Simulation summary

compound  space group  system  theory  remark  result
ordered Cd0.2Mg0.8S0.4Se0.6  R3m  -  r2SCAN-L  -  mean atomic volume 25.1 Å^3/atom
Al1 Pt2 Sr1 Ti1  I-4m2  -  HSE06  without LO-TO splitting  maximum zone-center phonon frequency (no LO-TO splitting) 308 1/cm
Co1 Nb1 Pd1  Imm2  -  HSE06  doubtful  average DOS within approximately ±0.2 eV of the Fermi level 0.369 states/eV per atom; Fermi-surface average of v_F 2.893 10⁵ m/s
CsCl-type cobalt monosilicide  -  (001)-plane biaxial strain: -2.25%  r2SCAN  -  average DOS within approximately ±0.2 eV of the Fermi level 0.438 states/eV per atom; Fermi-surface average of v_F 3.226 10⁵ m/s; spin polarization around the Fermi energy -54.11 %; largest local magnetic moment (spin contribution) 0.831 μ_B; energy difference ΔE with respect to the unstrained lattice 8.439 meV/atom; mean biaxial stress (tension positive) -3.229 GPa
Bi1 Li1 Sr1  P-6m2  -  RPA@r2SCAN  -  formation energy per atom -0.89 eV atom⁻¹
ordered Cd0.5Mg0.5S0.25Se0.75  P3m1  -  MACE-MPA-0 (machine-learned potential)  -  formation energy per atom -0.96 eV atom⁻¹
C1 La1 Sn1  P4/nmm  -  HISS+SOC  -  average DOS within approximately ±0.2 eV of the Fermi level 0.387 states/eV per atom
Ir1 Pt1 Sn4  P4/mmm  -  LDA  -  bulk modulus B_0 131 GPa
Cs1 O2 Tl1  R-3m  (0001)-plane biaxial strain: -2.25%, cell clamped out of plane  r2SCAN  -  lowest Γ-point phonon frequency excluding acoustic modes (imaginary reported as negative) 55.45 1/cm; average electronic part of the relative permittivity 5.002; orientationally averaged refractive index in the long-wavelength limit 2.237
P1 Y1 Zn1  P-6m2  -  optPBE-vdW  without LO-TO splitting  maximum zone-center phonon frequency (no LO-TO splitting) 309 1/cm
N8 Ta3 W5  C2/m  -  MACE-MPA-0 (machine-learned potential)  -  G_VRH 182.4 GPa; E_VRH 481.3 GPa; highest phonon frequency at q = 0 for the cell used in the calculation 600.3 1/cm; ν_VRH 0.319; polycrystalline P-wave velocity 6.595 km s⁻¹; transverse elastic wave velocity in the polycrystal 3.400 km s⁻¹
W2TaVC2  Cm  -  PBEsol  -  formation energy per atom -0.27 eV atom⁻¹
Fe1 Hf2 Rh1  P4/mmm  -  MGGAC  -  net magnetic moment μ 0.20 μB/atom
chalcopyrite copper gallium sulfide  I-42d  -  PET-OMAD-S (machine-learned potential)  -  G_VRH 33.96 GPa; E_VRH 89.67 GPa; second-order elastic constant C11 110.1 GPa; second-order elastic constant C12 69.48 GPa; second-order elastic constant C13 70.04 GPa; second-order elastic constant C33 109.2 GPa
LaScCo4Ni2C2  I4/mmm  -  r2SCAN  -  mean atomic volume 11.9 Å^3/atom
Mn2CoAl  F-43m  +3% biaxial strain in the (110) plane  PET-OMat-S+D3(BJ) (machine-learned potential)  -  lowest Γ-point phonon frequency excluding acoustic modes (imaginary reported as negative) 213.4 1/cm